Calculated properties

When the (010) surface of monoclinic HfO2 (space group P21/c) (5.2 Å film) is calculated with HSE06@PBE, the calculated energy gap is 3.46 eV. As measured, bulk HfO2 (monoclinic, P21/c) has a band gap of 5.8 eV.
We ran DFT (LDA) on Ga6AsP3N2 (space group P1) and found that its formation energy is -0.47 eV/atom.